Computed values

SiHCl₃* → SiHCl₂* + Cl* on Si-terminated NbSi₂(101̄2) with 9.1 Cl nm⁻² preadsorbed, 1.53 nm² cell | RPBE//rev-vdW-DF2 (remark: the layer has a lower arrangement that the search missed; the surface itself rearranges; counts from the reactant's rearranged layer; the top may be too high, as its layer is in a higher form than the reactant's; the search may have missed a lower arrangement of the layer; may include a further rebuilding of the surface; the clean surface's value is doubtful; it binds differently on the clean surface) | change in transition-state energy from the clean surface, with both energies relative to the gas 3.12 eV
SiHCl₃* → SiHCl₂* + Cl* on a CoSi(100) slab (Co/Si-terminated) with a preadsorbed Cp coverage of 1.9 nm⁻², 1.56 nm² cell | rev-vdW-DF2 (remark: this method missed its lab check on clean surfaces' barriers; DFT didn't follow the whole path; it binds differently on the clean surface; the clean surface's cell may differ in width) | change in transition-state energy from the clean surface, with both energies relative to the gas 0.66 eV
loss of one H atom from adsorbed HCHO to the Ru(0001) surface, leaving HCO* and H*, at a C₂H₅ precoverage of 5.9 per nm², 1.02 nm² cell | RPBE//rev-vdW-DF2 | change in transition-state energy from the clean surface, with both energies relative to the gas 0.88 eV
reaction Co(EtCp)2* → Co(EtCp)* + (EtCp)* on Si-terminated CoSi2(111) precovered with 2.7 N(CH3)2 per nm², 1.49 nm² cell | r2SCAN+rVV10//rev-vdW-DF2 (remark: the same calculation in rev-vdW-DF2 missed its lab check on clean surfaces' barriers; the clean surface's value is doubtful) | change in transition-state energy from the clean surface, with both energies relative to the gas 0.88 eV
the reaction AlCl3* → AlCl2* + Cl* on Al/Sc-terminated Al3Sc(111) precovered with 5.2 I per nm², 1.16 nm² cell | r2SCAN+rVV10//rev-vdW-DF2 (remark: the same calculation in rev-vdW-DF2 missed its lab check on clean surfaces' barriers; the saddle has no imaginary mode on a rigid slab; the layer rearranges into a higher form than its reference, and a lower one may exist; it binds differently on the clean surface) | change in transition-state energy from the clean surface, with both energies relative to the gas 1.09 eV
reaction SiH2I2* → SiHI2* + H* on Si-terminated tetragonal MoSi2(112) precovered with 3.6 (Cp) per nm², 1.65 nm² cell | r2SCAN+rVV10//rev-vdW-DF2 (remark: the same calculation in rev-vdW-DF2 missed its lab check on clean surfaces' barriers; the layer rearranges into a higher form than its reference, and a lower one may exist; the search may have missed a lower arrangement of the layer; the barrier may be too low, as DFT didn't follow the whole path; the clean surface was searched harder than the layer; the clean surface's cell may differ in width) | change in transition-state energy from the clean surface, with both energies relative to the gas 1.39 eV
reaction Ti(N(CH3)2)3(Cp)* → Ti(cyclo[CCHCHCHCH])(N(CH3)2)3* + H* on Si-terminated C54-TiSi2(111) precovered with 17.6 Ti per nm², 1.82 nm² cell | RPBE//rev-vdW-DF2 (remark: the program warned about an electronic state; the clean surface was searched harder than the layer; it binds differently on the clean surface) | change in transition-state energy from the clean surface, with both energies relative to the gas -2.65 eV
decomposition of Al(CH₃)₂Cl* to Al(CH₃)Cl* + CH₃* on the (110) face of CoAl terminated by both aluminum and cobalt and carrying 14.3 Al adatoms per square nanometer, 0.91 nm² cell | r2SCAN+rVV10//rev-vdW-DF2 (remark: the same calculation in rev-vdW-DF2 missed its lab check on clean surfaces' barriers; the slab's lower magnetic state isn't used; the clean surface's value is doubtful) | change in transition-state energy from the clean surface, with both energies relative to the gas -0.01 eV
dissociation of adsorbed N₂O to adsorbed N₂ and O on Ir(111) with 3.1 preadsorbed acetylacetonate ligands per nm², 1.61 nm² cell, acac: acetylacetonate | RPBE//rev-vdW-DF2 (remark: the layer has a lower arrangement that the search missed; the search may have missed a lower arrangement of the layer; the clean surface's cell may differ in width) | change in transition-state energy from the clean surface, with both energies relative to the gas 0.42 eV
the reaction HCHO* → CH2* + O* on Mo(110) precovered with 2.3 acac per nm², 1.75 nm² cell, acac: acetylacetonate | r2SCAN+rVV10//rev-vdW-DF2 (remark: the same calculation in rev-vdW-DF2 missed its lab check on clean surfaces' barriers; the layer has a lower arrangement that the search missed; the clean surface's cell may differ in width) | change in transition-state energy from the clean surface, with both energies relative to the gas 0.29 eV
Ta(CH₃)₃Cl₂* → Ta(CH₂)(CH₃)₂Cl₂* + H* on Al-terminated Al₃Ta(110) with 17.2 Al/nm² preadsorbed, 1.4 nm² cell | r2SCAN+rVV10//rev-vdW-DF2 (remark: the same calculation in rev-vdW-DF2 missed its lab check on clean surfaces' barriers; the barrier may be too high, as the path starts above the reactants' lowest state; a lower path, on which other bonds change too, may exist; it binds differently on the clean surface) | change in transition-state energy from the clean surface, with both energies relative to the gas 0.92 eV
elementary step Rh(PF₃)* → Rh* + PF₃* over the (111) facet of rhodium with phosphorus preadsorbed at 6.0 atoms nm⁻², 1.01 nm² cell | RPBE//rev-vdW-DF2 (remark: the barrier may be too high, as the path starts above the reactants' lowest state; the clean surface's value is doubtful) | change in transition-state energy from the clean surface, with both energies relative to the gas -0.22 eV
TaBr₅* → TaBr₄* + Br* on Si-terminated TaSi₂(101̄2) with 6.5 Br nm⁻² preadsorbed, 1.53 nm² cell | r2SCAN+rVV10//rev-vdW-DF2 (remark: the same calculation in rev-vdW-DF2 missed its lab check on clean surfaces' barriers; the clean surface was searched harder than the layer; only an estimate, as no saddle converged; it binds differently on the clean surface) | change in transition-state energy from the clean surface, with both energies relative to the gas 3.01 eV
the reaction Ni(tmeda)Cl2* → Ni(tmeda)Cl* + Cl* on Ni/Si-terminated NiSi(111) precovered with 2.6 N(CH3)2 per nm², 1.54 nm² cell, tmeda: tetramethylethylenediamine | r2SCAN+rVV10//rev-vdW-DF2 (remark: the same calculation in rev-vdW-DF2 missed its lab check on clean surfaces' barriers; the barrier may be too high, as the path starts above the reactants' lowest state; may be bound too weakly, as this method favours another spin; it binds differently on the clean surface) | change in transition-state energy from the clean surface, with both energies relative to the gas 1.87 eV
reaction H2* → 2 H* on Al-terminated γ-TiAl(110) precovered with 4.4 N(CH3)2 per nm², 1.37 nm² cell | RPBE//rev-vdW-DF2 (remark: the saddle is mainly another motion than the bond's breaking; it binds differently on the clean surface) | change in transition-state energy from the clean surface, with both energies relative to the gas -0.15 eV
H elimination from adsorbed SiH₃N(CH₃)₂ to adsorbed SiH₂N(CH₃)₂ on Si-terminated IrSi(011) (lattice axes b < a < c) carrying 7.6 preadsorbed Si/nm², 1.57 nm² cell | RPBE//rev-vdW-DF2 (remark: the clean surface's value is doubtful) | change in transition-state energy from the clean surface, with both energies relative to the gas 0.52 eV